Compound  Symmetry  Functional  Incompressibility [GPa]
Ta3Ti5Si8  Pmm2  PET-OMat-S (machine-learned potential)  133